Simulation summary

[PET-OMAD-S (machine-learned potential)] Cd3HgZn2Se6 in Cm: shear modulus (Hill average) = 17.90 GPa, Young's modulus (Hill average) = 48.32 GPa, highest zone-centre vibration of the computed cell = 216.4 cm⁻¹, energy of mixing from Hg2ZnSe3 and Cd2ZnSe3 in the P3m1 structure = 1.438 meV/atom, Poisson's ratio (Hill average) = 0.350, longitudinal speed of sound in a polycrystal = 3.588 km/s
[PET-OMat-S (machine-learned potential)] RbSnP in P3m1: shear modulus (Hill average) = 14.89 GPa, Young's modulus (Hill average) = 37.51 GPa, elastic constant C11 = 57.21 GPa, elastic constant C12 = 17.89 GPa, elastic constant C13 = 11.75 GPa, elastic constant C33 = 41.44 GPa
[SevenNet-0 (machine-learned potential)] CsRbScInO4 in P2/m: shear modulus (Hill average) = 40.68 GPa, Young's modulus (Hill average) = 105.6 GPa, Poisson's ratio (Hill average) = 0.298, longitudinal speed of sound in a polycrystal = 5.044 km/s, transverse speed of sound in a polycrystal = 2.705 km/s, elastic Debye temperature = 353.2 K
[PBEsol] MgZn3Sn4As8 in P1: shear modulus (Hill average) = 27.84 GPa, Young's modulus (Hill average) = 71.92 GPa, Poisson's ratio (Hill average) = 0.292, longitudinal speed of sound in a polycrystal = 4.248 km/s, transverse speed of sound in a polycrystal = 2.303 km/s, elastic Debye temperature = 259.6 K
[PET-OMat-S (machine-learned potential)] NbTi3C2 in Pm: shear modulus (Hill average) = 42.28 GPa, Young's modulus (Hill average) = 116.2 GPa, Poisson's ratio (Hill average) = 0.374, longitudinal speed of sound in a polycrystal = 6.286 km/s, transverse speed of sound in a polycrystal = 2.818 km/s, elastic Debye temperature = 397.0 K
[PET-OMat-S (machine-learned potential)] Zr2AgAs4 in P-4m2: shear modulus (Hill average) = 40.86 GPa, Young's modulus (Hill average) = 106.6 GPa, elastic constant C11 = 157.1 GPa, elastic constant C12 = 84.11 GPa, elastic constant C13 = 61.09 GPa, elastic constant C33 = 112.6 GPa
[MACE-MPA-0 (machine-learned potential)] CaCdSe2 in P4/mmm: shear modulus (Hill average) = 26.25 GPa, Young's modulus (Hill average) = 67.12 GPa, elastic constant C11 = 90.12 GPa, elastic constant C12 = 36.40 GPa, elastic constant C13 = 29.23 GPa, elastic constant C33 = 85.08 GPa
[LDA] BeGeN2 in I-42d: shear modulus (Hill average) = 147.8 GPa, Young's modulus (Hill average) = 360.3 GPa, elastic constant C11 = 331.7 GPa, elastic constant C12 = 151.9 GPa, elastic constant C13 = 149.7 GPa
[PET-MAD-S 1.6 (machine-learned potential)] Pd7Au in C2/m: shear modulus (Hill average) = 39.00 GPa, Young's modulus (Hill average) = 108.1 GPa, highest zone-centre vibration of the computed cell = 209.8 cm⁻¹, energy of mixing from Pd and Au in the P63/mmc structure = -7.342 meV/atom, Poisson's ratio (Hill average) = 0.386, longitudinal speed of sound in a polycrystal = 4.060 km/s
[PBEsol] TiPdGe in P63/mmc: shear modulus (Hill average) = 55.52 GPa, Young's modulus (Hill average) = 149.7 GPa, elastic constant C11 = 288.2 GPa, elastic constant C12 = 150.2 GPa, elastic constant C13 = 107.4 GPa, elastic constant C33 = 207.8 GPa
[PET-OMat-S+D3(BJ) (machine-learned potential)] K2SnSeTe in P21/m: shear modulus (Hill average) = 7.75 GPa, Young's modulus (Hill average) = 19.92 GPa, highest zone-centre vibration of the computed cell = 218.7 cm⁻¹, Poisson's ratio (Hill average) = 0.285, longitudinal speed of sound in a polycrystal = 2.711 km/s, transverse speed of sound in a polycrystal = 1.486 km/s
[MACE-MPA-0 (machine-learned potential)] ordered ScGa0.5Al1.5 in R-3m: shear modulus (Hill average) = 65.85 GPa, Young's modulus (Hill average) = 161.1 GPa, elastic constant C11 = 181.1 GPa, elastic constant C12 = 50.67 GPa, elastic constant C13 = 55.34 GPa, elastic constant C33 = 189.9 GPa
[r2SCAN] Ag5InF8 in I-4: shear modulus (Hill average) = 6.10 GPa, Young's modulus (Hill average) = 17.84 GPa, elastic constant C11 = 88.95 GPa, elastic constant C12 = 72.06 GPa, elastic constant C13 = 70.77 GPa
[MACE-MPA-0 (machine-learned potential)] B3AlN3As in Cm: shear modulus (Hill average) = 92.32 GPa, Young's modulus (Hill average) = 237.1 GPa, Poisson's ratio (Hill average) = 0.284, Vickers hardness (empirical estimate) = 13.94 GPa, longitudinal speed of sound in a polycrystal = 8.713 km/s, transverse speed of sound in a polycrystal = 4.783 km/s
[SevenNet-l3i5 (machine-learned potential)] LaNi2Ga5 in Immm: shear modulus (Hill average) = 23.84 GPa, Young's modulus (Hill average) = 65.64 GPa, highest zone-centre vibration of the computed cell = 288.6 cm⁻¹, Poisson's ratio (Hill average) = 0.377, longitudinal speed of sound in a polycrystal = 4.052 km/s, transverse speed of sound in a polycrystal = 1.803 km/s
[PET-OMat-S (machine-learned potential)] Mn2Fe7 in P-31m (remark: not the ground state): shear modulus (Hill average) = 71.09 GPa, Young's modulus (Hill average) = 84.25 GPa, elastic constant C11 = 164.4 GPa, elastic constant C12 = -36.62 GPa, elastic constant C13 = -79.53 GPa, elastic constant C33 = 201.9 GPa
[SevenNet-0 (machine-learned potential)] ScZrO in P4/nmm: shear modulus (Hill average) = 31.37 GPa, Young's modulus (Hill average) = 86.99 GPa, elastic constant C11 = 154.3 GPa, elastic constant C12 = 118.3 GPa, elastic constant C13 = 117.4 GPa, elastic constant C33 = 138.2 GPa
[PET-MAD-S 1.6+D3(BJ) (machine-learned potential)] Al2Ga2P2AsSb in Pmm2: shear modulus (Hill average) = 39.97 GPa, Young's modulus (Hill average) = 100.6 GPa, highest zone-centre vibration of the computed cell = 415.9 cm⁻¹, energy of mixing from Ga4P2AsSb and Al4P2AsSb in the Pmm2 structure = 0.813 meV/atom, Poisson's ratio (Hill average) = 0.259, Vickers hardness (empirical estimate) = 6.035 GPa
[PET-OMAD-S (machine-learned potential)] Sc3Ir2Cu in P4/mmm: shear modulus (Hill average) = 61.77 GPa, Young's modulus (Hill average) = 159.8 GPa, elastic constant C11 = 197.9 GPa, elastic constant C12 = 95.04 GPa, elastic constant C13 = 97.69 GPa, elastic constant C33 = 182.7 GPa
[PBEsol] Hg5Se4Te in R3m: shear modulus (Hill average) = 13.96 GPa, Young's modulus (Hill average) = 38.26 GPa, elastic constant C11 = 72.63 GPa, elastic constant C12 = 39.39 GPa, elastic constant C13 = 34.67 GPa, elastic constant C33 = 78.53 GPa
[PBEsol] SrGa3Si in I4mm: shear modulus (Hill average) = 33.05 GPa, Young's modulus (Hill average) = 84.14 GPa, elastic constant C11 = 89.69 GPa, elastic constant C12 = 57.32 GPa, elastic constant C13 = 36.26 GPa, elastic constant C33 = 117.2 GPa
[PET-MAD-S 1.6 (machine-learned potential)] W5Nb3 in P-4m2: shear modulus (Hill average) = 97.82 GPa, Young's modulus (Hill average) = 253.2 GPa, elastic constant C11 = 381.7 GPa, elastic constant C12 = 120.2 GPa, elastic constant C13 = 116.0 GPa, elastic constant C33 = 380.5 GPa
[PET-OMat-S (machine-learned potential)] Ca3Cd2As4 in C2/m: shear modulus (Hill average) = 21.19 GPa, Young's modulus (Hill average) = 54.60 GPa, Poisson's ratio (Hill average) = 0.288, longitudinal speed of sound in a polycrystal = 3.844 km/s, transverse speed of sound in a polycrystal = 2.097 km/s, elastic Debye temperature = 239.2 K
[PET-OMAD-S (machine-learned potential)] Ti6AgTe2 in P-62m: shear modulus (Hill average) = 44.51 GPa, Young's modulus (Hill average) = 119.0 GPa, elastic constant C11 = 187.7 GPa, elastic constant C12 = 88.85 GPa, elastic constant C13 = 101.6 GPa, elastic constant C33 = 144.2 GPa
[PET-OMAD-S (machine-learned potential)] Mg3Hf5Zr in Cm: shear modulus (Hill average) = 31.48 GPa, Young's modulus (Hill average) = 81.78 GPa, highest zone-centre vibration of the computed cell = 223.6 cm⁻¹, energy of mixing from MgZr2 and MgHf2 in the R-3m structure = -0.875 meV/atom, Poisson's ratio (Hill average) = 0.299, longitudinal speed of sound in a polycrystal = 3.528 km/s
[SevenNet-0 (machine-learned potential)] GaAl6N4As3 in R3m (remark: doubtful: it relaxed to a cell whose proportions differ from the given one's by over 8%): shear modulus (Hill average) = 25.67 GPa, Young's modulus (Hill average) = 70.59 GPa, elastic constant C11 = 125.5 GPa, elastic constant C12 = 55.48 GPa, elastic constant C13 = 81.58 GPa, elastic constant C33 = 198.8 GPa
[PET-OMAD-S (machine-learned potential)] KRbBi2S4 in C2: shear modulus (Hill average) = 8.86 GPa, Young's modulus (Hill average) = 22.79 GPa, Poisson's ratio (Hill average) = 0.286, longitudinal speed of sound in a polycrystal = 2.539 km/s, transverse speed of sound in a polycrystal = 1.390 km/s, elastic Debye temperature = 147.9 K
[PET-MAD-S 1.6 (machine-learned potential)] SrCaAu2P2 in P-3m1: shear modulus (Hill average) = 39.40 GPa, Young's modulus (Hill average) = 98.91 GPa, elastic constant C11 = 152.5 GPa, elastic constant C12 = 52.56 GPa, elastic constant C13 = 34.45 GPa, elastic constant C33 = 87.06 GPa
[PET-MAD-S 1.6 (machine-learned potential)] ordered Sn0.25Ge0.125Si0.625 in Pm: shear modulus (Hill average) = 38.95 GPa, Young's modulus (Hill average) = 98.10 GPa, Poisson's ratio (Hill average) = 0.259, Vickers hardness (empirical estimate) = 5.881 GPa, longitudinal speed of sound in a polycrystal = 5.536 km/s, transverse speed of sound in a polycrystal = 3.155 km/s
[PBEsol] KRbTe in F-43m: shear modulus (Hill average) = 6.09 GPa, Young's modulus (Hill average) = 15.87 GPa, elastic constant C11 = 22.36 GPa, elastic constant C12 = 8.88 GPa, elastic constant C44 = 5.70 GPa
[EAM (force field)] CuAg3 in Pm-3m: shear modulus (Hill average) = 38.27 GPa, Young's modulus (Hill average) = 103.7 GPa, elastic constant C11 = 147.0 GPa, elastic constant C12 = 104.6 GPa, elastic constant C44 = 56.81 GPa, Poisson's ratio (Hill average) = 0.354
[WC] MgTlBi in F-43m: shear modulus (Hill average) = 15.45 GPa, Young's modulus (Hill average) = 40.60 GPa, elastic constant C11 = 69.73 GPa, elastic constant C12 = 19.81 GPa, elastic constant C44 = 11.09 GPa